Simulation summary

C6H12N2Te4Sn in C2/c; DFT (PBEsol) (remark: doubtful: it includes the strain energy of another functional's geometry); formation energy 0.01 eV/atom
ordered PbMg0.5Cd0.5SnSe3 in C2, -0.5% biaxial strain in the (010) plane; r2SCAN meta-GGA; computed bandgap 0.39 eV
CaSiP2O8 in C2/c, -2.4% uniaxial strain along [001]; r2SCAN meta-GGA; atomic volume 10.8 Å³ per atom
Zr2Sn3SSe9 in P3m1; DFT-LDA (remark: doubtful: it includes the strain energy of another functional's geometry); formation energy -0.78 eV/atom
GaCa2BaO4F in I4/mcm, -2% biaxial strain in the (001) plane; r2SCAN meta-GGA; E_strained − E_unstrained 8.368 meV per atom; average in-plane stress (tensile positive) -4.702 GPa
PbRbCl3 in R-3c, on the lattice of RbPbBr3; r2SCAN meta-GGA; electron band mass 0.49 m₀
PtPdY4N4 in Cmmm, on the lattice of La4PdPtN4; DFT (PBEsol); mean density of states in a window of roughly ±0.2 eV centred on E_F 0.100 states/eV per atom
Sr2V2O7 in C2/m; DFT (PBEsol); formation energy -2.85 eV/atom
Cd2InSn in P21/m; r2SCAN meta-GGA; atomic volume 24.8 Å³ per atom
ZnIn4P4Se in R3m, +2.4% biaxial strain in the (0001) plane; DFT-LDA; electron band mass 0.03 m₀
Sn3GaPd2Sc3 in P-6, on the lattice of Sc3Pd2Al3Ga; r2SCAN meta-GGA; mean NN distance 2.632 Å; avg. NN distance at the Sn site (12 neighbors) 2.928 Å
SnAlRu3Y in P63/mmc, +1.2% biaxial strain in the (0001) plane; HSE06 hybrid DFT; computed bandgap 0.00 eV
VInCd2As4 in I-4, +1.5% biaxial strain in the (001) plane; HSE06 hybrid DFT (remark: doubtful: the k-points may have missed a band edge, or a crossing of bands); computed direct gap E_g,dir 0.975 eV
ZrPtSe3Te in Pm, -1.5% uniaxial strain along [001]; HSE06 hybrid DFT (remark: doubtful); computed direct gap E_g,dir 0.411 eV
Sr3Al3Ge2TaO14 in P321; HSE06 hybrid DFT; formation energy -2.84 eV/atom
GaNiSi2O6 in R3, R3 order with 50% unlike pairs; r2SCAN meta-GGA; formation energy -2.13 eV/atom